## ErMoB₄ in Pbam
r²SCAN results
remark: 4f levels left out
gap slope with pressure: -4.8 meV/GPa
calculated gap slope with log volume: 1.09 eV
calculated least direct gap slope with log volume: 0.76 eV
hydrostatic bulk modulus: 227 GPa

## Cs₃VO₂(SO₄)₂ in P2/c
r²SCAN results
gap slope with pressure: 36.5 meV/GPa
calculated gap slope with log volume: -0.66 eV
calculated least direct gap slope with log volume: -0.65 eV
hydrostatic bulk modulus: 18.0 GPa

## CuAuGa₂S₄ in I4̄
r²SCAN results
gap slope with pressure: 57.9 meV/GPa
calculated gap slope with log volume: -4.76 eV
calculated least direct gap slope with log volume: -4.76 eV
hydrostatic bulk modulus: 82.4 GPa

## sodalite-type Mg₄P₆N₁₂S
r²SCAN results
gap slope with pressure: 45.1 meV/GPa
calculated gap slope with log volume: -6.91 eV
calculated least direct gap slope with log volume: -7.50 eV
hydrostatic bulk modulus: 153 GPa

## C₄H₂F₂N₂O₃ in P2₁2₁2₁
r²SCAN+rVV10 results
gap slope with pressure: -36.8 meV/GPa
calculated gap slope with log volume: 0.50 eV
calculated least direct gap slope with log volume: 0.05 eV
hydrostatic bulk modulus: 13.7 GPa

## magnesium cyanamide in Pnma
r²SCAN results
gap slope with pressure: 2.8 meV/GPa
calculated gap slope with log volume: -0.25 eV
calculated least direct gap slope with log volume: -0.16 eV
hydrostatic bulk modulus: 89.3 GPa

## La₂NiCoO₆ in P2₁/c
r²SCAN+U results
gap slope with pressure: 2.1 meV/GPa
calculated gap slope with log volume: -0.35 eV
calculated least direct gap slope with log volume: -1.70 eV
log moment slope with log volume: 0.73
hydrostatic bulk modulus: 167 GPa

## scandium tellurate in P4₂/mnm
r²SCAN results
gap slope with pressure: 22.0 meV/GPa
calculated gap slope with log volume: -4.12 eV
calculated least direct gap slope with log volume: -4.12 eV
hydrostatic bulk modulus: 188 GPa

## C₂₀H₃₀Cl₂O₂P₂Pt in P1̄
r²SCAN+rVV10 results
gap slope with pressure: -53.6 meV/GPa
calculated gap slope with log volume: 0.54 eV
hydrostatic bulk modulus: 10.0 GPa

## Ba₃Dy₄O₉ in R32
r²SCAN results
remark: 4f levels left out
gap slope with pressure: 24.7 meV/GPa
calculated gap slope with log volume: -2.79 eV
calculated least direct gap slope with log volume: -2.79 eV
hydrostatic bulk modulus: 113 GPa

## Ag₂Ga₂Te₃Se in C2
r²SCAN+rVV10 results
gap slope with pressure: 62.9 meV/GPa
calculated gap slope with log volume: -3.25 eV
calculated least direct gap slope with log volume: -3.25 eV
hydrostatic bulk modulus: 51.6 GPa

## AlPTe4 in P-42c
r²SCAN+rVV10 results
gap slope with pressure: -280 meV/GPa
calculated gap slope with log volume: 5.09 eV
calculated least direct gap slope with log volume: 5.09 eV
hydrostatic bulk modulus: 18.2 GPa